Simulation summary

formula	space group	case	functional	remark	activation energy of diffusion at a fixed vacancy concentration [eV]
ZrN	No. 225	La diffusion via vacancies, substituting for Zr, as a complex with a vacant Zr site	r2SCAN	this method missed its lab check	4.14
TiTaN<sub>2</sub>	No. 141	Si diffusion via vacancies, ordered alloy, substitutional on the N site, paired with a N vacancy	r2SCAN	this method missed its lab check	2.30